{"compound": "ordered Mg₂.₅Zn₀.₅Ga₂", "space_group": "P4/mmm", "system": "neutral zinc-on-gallium antisite (site 2 of 2), 40 atoms per supercell, pure elements as reference", "method": "PET-OMat-S (machine-learned potential)", "remark": "doubtful: it relaxed to a cell whose proportions differ from the given one's by over 8%", "formation energy [eV]": 0.1}